DFT results

LDA + Kubo-Greenwood on PBEsol geometries gives Ge randomly substituted for Al in Al3Sc [Pm-3m, No. 221] (12.0 defects per 100 lattice sites, i.e. 16% of the Al sublattice, static lattice, directionally averaged) a residual resistivity ρ0 of 24.5 μΩ·cm and a residual electrical resistivity normalized by defect concentration of 2.0 μΩ cm per % of sites.
PBEsol + Kubo-Greenwood predicts that Cu randomly substituted for Co in CoSi2 [Fm-3m, No. 225] (12.1 defects per 100 lattice sites, i.e. 36% of the Co sublattice, static lattice, directionally averaged) (remark: the extrapolation to zero broadening is over 20% unsure) has a residual resistivity ρ0 of 23.8 μΩ·cm and a residual electrical resistivity normalized by defect concentration of 2.0 μΩ cm per % of sites.
PBEsol + Kubo-Greenwood gives Si randomly substituted for Al in IrAl [Pm-3m, No. 221] (2.8 defects per 100 lattice sites, i.e. 6% of the Al sublattice, static lattice, directionally averaged) (remark: the extrapolation to zero broadening is over 20% unsure; unreliable and perhaps mostly an artifact, as the method gives even the perfect crystal a sizable resistivity) a residual resistivity ρ0 of 5.0 μΩ·cm and a residual electrical resistivity normalized by defect concentration of 1.8 μΩ cm per % of sites.
PBEsol + Kubo-Greenwood gives Sn randomly substituted for Mo in Mo [Im-3m, No. 229] (6.0 defects per 100 lattice sites, static lattice, directionally averaged) a residual resistivity ρ0 of 47.1 μΩ·cm and a residual electrical resistivity normalized by defect concentration of 7.9 μΩ cm per % of sites.
PBEsol + Kubo-Greenwood gives S randomly substituted for Al in Al [Fm-3m, No. 225] (2.9 defects per 100 lattice sites, static lattice, directionally averaged) (remark: many defects may have changed form on relaxing) a residual resistivity ρ0 of 11.0 μΩ·cm and a residual electrical resistivity normalized by defect concentration of 3.8 μΩ cm per % of sites.
r²SCAN + Kubo-Greenwood on PBEsol geometries gives Mo randomly substituted for Ni in NiAl [Pm-3m, No. 221] (11.8 defects per 100 lattice sites, i.e. 24% of the Ni sublattice, static lattice, directionally averaged) a residual resistivity ρ0 of 122 μΩ·cm and a residual electrical resistivity normalized by defect concentration of 10 μΩ cm per % of sites.
r²SCAN + Kubo-Greenwood on PBEsol geometries gives amorphous Ru65Ti35 (melt-quenched, atoms at rest) (remark: this method missed its lab check on glasses; one sample is partly crystalline; a learned potential made the glass) a residual resistivity of 136 μΩ·cm.
PBEsol + Kubo-Greenwood gives Ar randomly substituted for Cu in Cu [Fm-3m, No. 225] (5.8 defects per 100 lattice sites, static lattice, directionally averaged) (remark: the lattice partly rebuilt itself on relaxing; a cell changed shape, which a film might not allow) a residual resistivity ρ0 of 31.1 μΩ·cm and a residual electrical resistivity normalized by defect concentration of 5.4 μΩ cm per % of sites.